Simulation summary

| crystal | symmetry | case | experiment | method | remark | result |
|---|---|---|---|---|---|---|
| Bi$_3$Sb$_3$Se$_4$Te$_5$ | - | nanosheet | - | HSE06@PBE | doubtful | IP 5.33 eV |
| ZrSSe | Imma, No. 74 | (110) surface plane, 5.3 Å thick film | - | RPBE | - | IP 5.60 eV |
| HfSSe | Cm, No. 8 | - | - | r2SCAN | doubtful: it includes the strain energy of another functional's geometry | heat of formation -1.68 eV per atom |
| B1 caesium chloride | - | (001) surface plane, 10.4 Å thick film | bulk CsCl (CsCl type, Pm-3m): band gap = 8.3 eV (mostly low-temperature values) | r²SCAN+D3(BJ) | - | calculated band gap 5.45 eV |
| Na$_3$LiI$_4$ | P-43m, No. 215 | Cd replacing Li (Cd$_{Li}$), site fraction 1/4 | - | PBE+D4 | - | net spin magnetization integrated over the cell 0.996 μB; maximum spin magnetic moment on a single atom 0.276 μB |
| Nb$_2$TiMoS$_8$ | Pm, No. 6 | - | - | PBEsol | - | density of states N(E) averaged over approximately E$_F$ ± 0.4 eV 0.572 states/eV per atom |
| YScN$_2$ | P3m1, No. 156 | Mn replacing Sc (Mn$_{Sc}$) (site 3 of 3), site fraction 1/9 | - | PBE | - | a 3.320 Å; lattice constant c 16.21 Å; mean dopant-site bond length (CN = 6) 2.213 Å; relative change in volume per atom -1.703 % |
| PbS (lead monosulfide) | I4/mmm, No. 139 | Sb replacing Pb (Sb$_{Pb}$), doped with 6.25% antimony and biaxially strained by -0.5% in the (001) plane | - | PBE | - | a 4.228 Å; lattice constant c 6.001 Å; mean dopant-site bond length (CN = 6) 2.881 Å; relative change in volume per atom -0.235 % |
| Si (elemental silicon) | - | (110) surface plane, 7.7 Å film with H-terminated surfaces | - | PBEsol | - | slab thickness between the outermost non-H nuclei 5.731 Å; minimum pair distance r$_{min}$ (H atoms omitted) 2.343 Å |
| InGaN$_2$ | P3m1, No. 156 | neutral vacant N site (Va$_{N}$) (site 1 of 6), 36-atom supercell, referenced to the pure elements | - | PET-OMat-S (machine-learned potential) | - | formation energy 2.08 eV |
| TaMo$_3$S$_5$Se$_3$ | P3m1, No. 156 | In replacing Mo (In$_{Mo}$) (next to 6 S), In doping level: 11.1% | - | HSE06 | doubtful: differences from other cells or methods may come from unequal k-meshes, smearings or other settings | net spin magnetization integrated over the cell 2 μB |
| AgNiCuAl | P4mm, No. 99 | (110) surface plane, 6.2 Å thick film | - | PBEsol | doubtful | density of states N(E) averaged over approximately E$_F$ ± 0.2 eV 0.496 states/eV per atom |